Computed values

Calculations on p-type carriers in pyrite-type MgSe₂ with HSE06+SOC yield an absolute Seebeck coefficient S(T = 300 K) at doping level N = 1e+18 cm⁻³ of 631 uV/K, an absolute Seebeck coefficient S(T = 300 K) at doping level N = 1e+19 cm⁻³ of 433 uV/K, an absolute Seebeck coefficient S(T = 300 K) at doping level N = 1e+20 cm⁻³ of 237 uV/K and an absolute Seebeck coefficient S(T = 300 K) at doping level N = 1e+21 cm⁻³ of 70 uV/K. Calculations on p-type carriers in HoBi₂O₄Br [P4/mmm] with r²SCAN+SOC yield an absolute Seebeck coefficient S(T = 300 K) at doping level N = 1e+18 cm⁻³ of 578 uV/K, an absolute Seebeck coefficient S(T = 300 K) at doping level N = 1e+19 cm⁻³ of 381 uV/K, an absolute Seebeck coefficient S(T = 300 K) at doping level N = 1e+20 cm⁻³ of 195 uV/K and an absolute Seebeck coefficient S(T = 300 K) at doping level N = 1e+21 cm⁻³ of 78 uV/K. Calculations on p-type carriers in Cs₂GeSe₄ [C2/m] with HSE06+SOC yield an absolute Seebeck coefficient S(T = 300 K) at doping level N = 1e+18 cm⁻³ of 549 uV/K, an absolute Seebeck coefficient S(T = 300 K) at doping level N = 1e+19 cm⁻³ of 353 uV/K, an absolute Seebeck coefficient S(T = 300 K) at doping level N = 1e+20 cm⁻³ of 169 uV/K and an absolute Seebeck coefficient S(T = 300 K) at doping level N = 1e+21 cm⁻³ of 25 uV/K. With HSE06+SOC, we obtain for p-type carriers in Au₂AsP₂ [C2/m] an absolute Seebeck coefficient S(T = 300 K) at doping level N = 1e+18 cm⁻³ of -35 uV/K, an absolute Seebeck coefficient S(T = 300 K) at doping level N = 1e+19 cm⁻³ of 66 uV/K, an absolute Seebeck coefficient S(T = 300 K) at doping level N = 1e+20 cm⁻³ of 76 uV/K and an absolute Seebeck coefficient S(T = 300 K) at doping level N = 1e+21 cm⁻³ of 26 uV/K. With r²SCAN+SOC, we obtain for holes in YBi(BO3)2 [R-3] an absolute Seebeck coefficient S(T = 300 K) at doping level N = 1e+18 cm⁻³ of 741 uV/K, an absolute Seebeck coefficient S(T = 300 K) at doping level N = 1e+19 cm⁻³ of 543 uV/K, an absolute Seebeck coefficient S(T = 300 K) at doping level N = 1e+20 cm⁻³ of 346 uV/K and an absolute Seebeck coefficient S(T = 300 K) at doping level N = 1e+21 cm⁻³ of 157 uV/K. With r²SCAN+SOC, we obtain for electrons in SrAgScSe3 [P21/m] (remark: The undoped crystal's own electrons and holes change the coefficient by 10 μV/K or more up to 10¹⁸ per cm³ at 900 K, and the second set's often at heavier doping and lower temperature too. Those values hang on the gap, and on giving electrons and holes the same relaxation time. r2SCAN usually makes a gap too narrow. HSE06 gives these bands a gap of 1.40 eV) an absolute Seebeck coefficient S(T = 300 K) at doping level N = 1e+18 cm⁻³ of -453 uV/K, an absolute Seebeck coefficient S(T = 300 K) at doping level N = 1e+19 cm⁻³ of -260 uV/K, an absolute Seebeck coefficient S(T = 300 K) at doping level N = 1e+20 cm⁻³ of -99 uV/K and an absolute Seebeck coefficient S(T = 300 K) at doping level N = 1e+21 cm⁻³ of -22 uV/K. Calculations on p-type carriers in CuCd₂GaTe₄ [I4̄2m] with r²SCAN+SOC (remark: The undoped crystal's own electrons and holes change the coefficient by 10 μV/K or more up to 10¹⁹ per cm³ at 900 K, and the second set's often at heavier doping and lower temperature too. Those values hang on the gap, and on giving electrons and holes the same relaxation time. r2SCAN usually makes a gap too narrow. HSE06 gives these bands a gap of 1.09 eV) yield an absolute Seebeck coefficient S(T = 300 K) at doping level N = 1e+18 cm⁻³ of 459 uV/K, an absolute Seebeck coefficient S(T = 300 K) at doping level N = 1e+19 cm⁻³ of 270 uV/K, an absolute Seebeck coefficient S(T = 300 K) at doping level N = 1e+20 cm⁻³ of 110 uV/K and an absolute Seebeck coefficient S(T = 300 K) at doping level N = 1e+21 cm⁻³ of 31 uV/K. With HSE06+SOC, we obtain for electrons in Ag2ZnGeS4 [Pmn21] an absolute Seebeck coefficient S(T = 300 K) at doping level N = 1e+18 cm⁻³ of -294 uV/K, an absolute Seebeck coefficient S(T = 300 K) at doping level N = 1e+19 cm⁻³ of -122 uV/K and an absolute Seebeck coefficient S(T = 300 K) at doping level N = 1e+20 cm⁻³ of -32 uV/K. Calculations on conduction electrons in cadmium tetraphosphide (CdP₄) [P2₁/c] with r²SCAN+SOC (remark: The undoped crystal's own electrons and holes change the coefficient by 10 μV/K or more up to 10¹⁸ per cm³ at 600 K and up to 10¹⁹ at 900 K, and the second set's often at heavier doping and lower temperature too. Those values hang on the gap, and on giving electrons and holes the same relaxation time. r2SCAN usually makes a gap too narrow. HSE06 gives these bands a gap of 1.03 eV) yield an absolute Seebeck coefficient S(T = 300 K) at doping level N = 1e+18 cm⁻³ of -482 uV/K, an absolute Seebeck coefficient S(T = 300 K) at doping level N = 1e+19 cm⁻³ of -289 uV/K, an absolute Seebeck coefficient S(T = 300 K) at doping level N = 1e+20 cm⁻³ of -129 uV/K and an absolute Seebeck coefficient S(T = 300 K) at doping level N = 1e+21 cm⁻³ of -34 uV/K. With r²SCAN+SOC, we obtain for conduction electrons in LiCaGaN₂ [P2₁/c] an absolute Seebeck coefficient S(T = 300 K) at doping level N = 1e+18 cm⁻³ of -337 uV/K, an absolute Seebeck coefficient S(T = 300 K) at doping level N = 1e+19 cm⁻³ of -155 uV/K, an absolute Seebeck coefficient S(T = 300 K) at doping level N = 1e+20 cm⁻³ of -61 uV/K and an absolute Seebeck coefficient S(T = 300 K) at doping level N = 1e+21 cm⁻³ of -51 uV/K. With HSE06+SOC, we obtain for holes in Ga3AlN4 [Pm] an absolute Seebeck coefficient S(T = 300 K) at doping level N = 1e+18 cm⁻³ of 586 uV/K, an absolute Seebeck coefficient S(T = 300 K) at doping level N = 1e+19 cm⁻³ of 391 uV/K, an absolute Seebeck coefficient S(T = 300 K) at doping level N = 1e+20 cm⁻³ of 214 uV/K and an absolute Seebeck coefficient S(T = 300 K) at doping level N = 1e+21 cm⁻³ of 86 uV/K. Calculations on holes in H5As3O10 [P-1] with HSE06+SOC (remark: The holes are so heavy that they may hop rather than move in bands, which the calculation assumes) yield an absolute Seebeck coefficient S(T = 300 K) at doping level N = 1e+18 cm⁻³ of 754 uV/K, an absolute Seebeck coefficient S(T = 300 K) at doping level N = 1e+19 cm⁻³ of 556 uV/K, an absolute Seebeck coefficient S(T = 300 K) at doping level N = 1e+20 cm⁻³ of 358 uV/K and an absolute Seebeck coefficient S(T = 300 K) at doping level N = 1e+21 cm⁻³ of 162 uV/K. Calculations on electrons in Bi3InSe6 [R3m] with r²SCAN+SOC (remark: The undoped crystal's own electrons and holes change the coefficient by 10 μV/K or more up to 10¹⁹ per cm³ at 600 K and up to 10¹⁹ at 900 K, and the second set's often at heavier doping and lower temperature too. Those values hang on the gap, and on giving electrons and holes the same relaxation time. r2SCAN usually makes a gap too narrow. HSE06 gives these bands a gap of 0.30 eV) yield an absolute Seebeck coefficient S(T = 300 K) at doping level N = 1e+18 cm⁻³ of -291 uV/K, an absolute Seebeck coefficient S(T = 300 K) at doping level N = 1e+19 cm⁻³ of -130 uV/K and an absolute Seebeck coefficient S(T = 300 K) at doping level N = 1e+20 cm⁻³ of -24 uV/K. With HSE06+SOC, we obtain for conduction electrons in Cu₃TaTeSe₂S [Cm] an absolute Seebeck coefficient S(T = 300 K) at doping level N = 1e+18 cm⁻³ of -632 uV/K, an absolute Seebeck coefficient S(T = 300 K) at doping level N = 1e+19 cm⁻³ of -435 uV/K, an absolute Seebeck coefficient S(T = 300 K) at doping level N = 1e+20 cm⁻³ of -242 uV/K and an absolute Seebeck coefficient S(T = 300 K) at doping level N = 1e+21 cm⁻³ of -77 uV/K. With r²SCAN+SOC, we obtain for conduction electrons in sudovikovite (platinum diselenide) (remark: The undoped crystal's own electrons and holes change the coefficient by 10 μV/K or more up to 10²⁰ per cm³ at 300 K, up to 10²⁰ at 600 K and up to 10²¹ at 900 K, and the second set's often at heavier doping and lower temperature too. Those values hang on the overlap, and on giving electrons and holes the same relaxation time. r2SCAN can close a real gap. HSE06 gives these bands no gap) an absolute Seebeck coefficient S(T = 300 K) at doping level N = 1e+18 cm⁻³ of -56 uV/K, an absolute Seebeck coefficient S(T = 300 K) at doping level N = 1e+19 cm⁻³ of -59 uV/K, an absolute Seebeck coefficient S(T = 300 K) at doping level N = 1e+20 cm⁻³ of -80 uV/K and an absolute Seebeck coefficient S(T = 300 K) at doping level N = 1e+21 cm⁻³ of -82 uV/K. With HSE06+SOC, we obtain for conduction electrons in YSc₂N₃ [P3̄m1] an absolute Seebeck coefficient S(T = 300 K) at doping level N = 1e+18 cm⁻³ of -449 uV/K, an absolute Seebeck coefficient S(T = 300 K) at doping level N = 1e+19 cm⁻³ of -255 uV/K, an absolute Seebeck coefficient S(T = 300 K) at doping level N = 1e+20 cm⁻³ of -94 uV/K and an absolute Seebeck coefficient S(T = 300 K) at doping level N = 1e+21 cm⁻³ of -23 uV/K. Calculations on conduction electrons in Sr₃ZnO₄ [Cmmm] with HSE06+SOC yield an absolute Seebeck coefficient S(T = 300 K) at doping level N = 1e+18 cm⁻³ of -353 uV/K, an absolute Seebeck coefficient S(T = 300 K) at doping level N = 1e+19 cm⁻³ of -168 uV/K and an absolute Seebeck coefficient S(T = 300 K) at doping level N = 1e+20 cm⁻³ of -48 uV/K. With HSE06+SOC, we obtain for p-type carriers in lanthanum diselenide (LaSe₂) [P2₁/c] an absolute Seebeck coefficient S(T = 300 K) at doping level N = 1e+18 cm⁻³ of 562 uV/K, an absolute Seebeck coefficient S(T = 300 K) at doping level N = 1e+19 cm⁻³ of 364 uV/K, an absolute Seebeck coefficient S(T = 300 K) at doping level N = 1e+20 cm⁻³ of 170 uV/K and an absolute Seebeck coefficient S(T = 300 K) at doping level N = 1e+21 cm⁻³ of 23 uV/K. Calculations on p-type carriers in In₂Te₂S [Imm2] with r²SCAN+SOC yield an absolute Seebeck coefficient S(T = 300 K) at doping level N = 1e+18 cm⁻³ of 417 uV/K, an absolute Seebeck coefficient S(T = 300 K) at doping level N = 1e+19 cm⁻³ of 235 uV/K, an absolute Seebeck coefficient S(T = 300 K) at doping level N = 1e+20 cm⁻³ of 121 uV/K and an absolute Seebeck coefficient S(T = 300 K) at doping level N = 1e+21 cm⁻³ of 61 uV/K. With r²SCAN+SOC, we obtain for p-type carriers in strontium hydroxychloride (Sr(OH)Cl) [P6₃mc] (remark: The holes are so heavy that they may hop rather than move in bands, which the calculation assumes) an absolute Seebeck coefficient S(T = 300 K) at doping level N = 1e+18 cm⁻³ of 880 uV/K, an absolute Seebeck coefficient S(T = 300 K) at doping level N = 1e+19 cm⁻³ of 681 uV/K, an absolute Seebeck coefficient S(T = 300 K) at doping level N = 1e+20 cm⁻³ of 483 uV/K and an absolute Seebeck coefficient S(T = 300 K) at doping level N = 1e+21 cm⁻³ of 286 uV/K. Calculations on conduction electrons in full-Heusler YPd₂Bi with HSE06+SOC yield an absolute Seebeck coefficient S(T = 300 K) at doping level N = 1e+18 cm⁻³ of 6 uV/K, an absolute Seebeck coefficient S(T = 300 K) at doping level N = 1e+19 cm⁻³ of 5 uV/K, an absolute Seebeck coefficient S(T = 300 K) at doping level N = 1e+20 cm⁻³ of 2 uV/K and an absolute Seebeck coefficient S(T = 300 K) at doping level N = 1e+21 cm⁻³ of -21 uV/K. With HSE06+SOC, we obtain for p-type carriers in CuScTe₂ [R3m] an absolute Seebeck coefficient S(T = 300 K) at doping level N = 1e+18 cm⁻³ of 364 uV/K, an absolute Seebeck coefficient S(T = 300 K) at doping level N = 1e+19 cm⁻³ of 189 uV/K and an absolute Seebeck coefficient S(T = 300 K) at doping level N = 1e+20 cm⁻³ of 62 uV/K. Calculations on electrons in Sn2SeS [Pmn21] with HSE06+SOC yield an absolute Seebeck coefficient S(T = 300 K) at doping level N = 1e+18 cm⁻³ of -372 uV/K, an absolute Seebeck coefficient S(T = 300 K) at doping level N = 1e+19 cm⁻³ of -185 uV/K, an absolute Seebeck coefficient S(T = 300 K) at doping level N = 1e+20 cm⁻³ of -62 uV/K and an absolute Seebeck coefficient S(T = 300 K) at doping level N = 1e+21 cm⁻³ of -38 uV/K. Calculations on conduction electrons in CaLaAl₃O₇ [P2₁] with r²SCAN+SOC yield an absolute Seebeck coefficient S(T = 300 K) at doping level N = 1e+18 cm⁻³ of -414 uV/K, an absolute Seebeck coefficient S(T = 300 K) at doping level N = 1e+19 cm⁻³ of -223 uV/K, an absolute Seebeck coefficient S(T = 300 K) at doping level N = 1e+20 cm⁻³ of -74 uV/K and an absolute Seebeck coefficient S(T = 300 K) at doping level N = 1e+21 cm⁻³ of -2 uV/K. Calculations on conduction electrons in Ca₃SnH₂ [Cmcm] with HSE06+SOC yield an absolute Seebeck coefficient S(T = 300 K) at doping level N = 1e+18 cm⁻³ of -363 uV/K, an absolute Seebeck coefficient S(T = 300 K) at doping level N = 1e+19 cm⁻³ of -176 uV/K and an absolute Seebeck coefficient S(T = 300 K) at doping level N = 1e+20 cm⁻³ of -51 uV/K. Calculations on conduction electrons in Sb₂OSeS [C2/m] with HSE06+SOC yield an absolute Seebeck coefficient S(T = 300 K) at doping level N = 1e+18 cm⁻³ of -473 uV/K, an absolute Seebeck coefficient S(T = 300 K) at doping level N = 1e+19 cm⁻³ of -282 uV/K, an absolute Seebeck coefficient S(T = 300 K) at doping level N = 1e+20 cm⁻³ of -121 uV/K and an absolute Seebeck coefficient S(T = 300 K) at doping level N = 1e+21 cm⁻³ of -17 uV/K. Calculations on p-type carriers in 6H-perovskite Ba₃MgSb₂O₉ with r²SCAN+SOC yield an absolute Seebeck coefficient S(T = 300 K) at doping level N = 1e+18 cm⁻³ of 601 uV/K, an absolute Seebeck coefficient S(T = 300 K) at doping level N = 1e+19 cm⁻³ of 406 uV/K, an absolute Seebeck coefficient S(T = 300 K) at doping level N = 1e+20 cm⁻³ of 230 uV/K and an absolute Seebeck coefficient S(T = 300 K) at doping level N = 1e+21 cm⁻³ of 124 uV/K. Calculations on holes in Li2IrIn [F-43m] with r²SCAN+SOC (remark: The undoped crystal's own electrons and holes change the coefficient by 10 μV/K or more up to 10²¹ per cm³ at 300 K, up to 10²¹ at 600 K and up to 10²¹ at 900 K, and the second set's often at heavier doping and lower temperature too. Those values, of which some even have their sign reversed, hang on the overlap, and on giving electrons and holes the same relaxation time. HSE06 gives these bands no gap) yield an absolute Seebeck coefficient S(T = 300 K) at doping level N = 1e+18 cm⁻³ of -5 uV/K, an absolute Seebeck coefficient S(T = 300 K) at doping level N = 1e+19 cm⁻³ of -5 uV/K, an absolute Seebeck coefficient S(T = 300 K) at doping level N = 1e+20 cm⁻³ of -5 uV/K and an absolute Seebeck coefficient S(T = 300 K) at doping level N = 1e+21 cm⁻³ of -6 uV/K. Calculations on conduction electrons in Hg₂BeTe₃ [Cmc2₁] with HSE06+SOC yield an absolute Seebeck coefficient S(T = 300 K) at doping level N = 1e+18 cm⁻³ of -189 uV/K, an absolute Seebeck coefficient S(T = 300 K) at doping level N = 1e+19 cm⁻³ of -63 uV/K and an absolute Seebeck coefficient S(T = 300 K) at doping level N = 1e+20 cm⁻³ of -45 uV/K. Calculations on holes in BiGaS3 [Ama2] with r²SCAN+SOC yield an absolute Seebeck coefficient S(T = 300 K) at doping level N = 1e+18 cm⁻³ of 620 uV/K, an absolute Seebeck coefficient S(T = 300 K) at doping level N = 1e+19 cm⁻³ of 423 uV/K, an absolute Seebeck coefficient S(T = 300 K) at doping level N = 1e+20 cm⁻³ of 235 uV/K and an absolute Seebeck coefficient S(T = 300 K) at doping level N = 1e+21 cm⁻³ of 79 uV/K. Calculations on p-type carriers in indium(I) tetrafluoroborate (InBF₄) [Pmn2₁] with r²SCAN+SOC yield an absolute Seebeck coefficient S(T = 300 K) at doping level N = 1e+18 cm⁻³ of 746 uV/K, an absolute Seebeck coefficient S(T = 300 K) at doping level N = 1e+19 cm⁻³ of 548 uV/K, an absolute Seebeck coefficient S(T = 300 K) at doping level N = 1e+20 cm⁻³ of 350 uV/K and an absolute Seebeck coefficient S(T = 300 K) at doping level N = 1e+21 cm⁻³ of 159 uV/K. Calculations on p-type carriers in CuScZrSe₄ [Imma] with r²SCAN+SOC (remark: The undoped crystal's own electrons and holes change the coefficient by 10 μV/K or more up to 10¹⁹ per cm³ at 300 K, up to 10²⁰ at 600 K and up to 10²⁰ at 900 K, and the second set's often at heavier doping and lower temperature too. Those values, of which some even have their sign reversed, hang on the overlap, and on giving electrons and holes the same relaxation time. r2SCAN can close a real gap. HSE06 gives these bands a gap of 0.31 eV) yield an absolute Seebeck coefficient S(T = 300 K) at doping level N = 1e+18 cm⁻³ of -11 uV/K, an absolute Seebeck coefficient S(T = 300 K) at doping level N = 1e+19 cm⁻³ of 28 uV/K, an absolute Seebeck coefficient S(T = 300 K) at doping level N = 1e+20 cm⁻³ of 99 uV/K and an absolute Seebeck coefficient S(T = 300 K) at doping level N = 1e+21 cm⁻³ of 41 uV/K.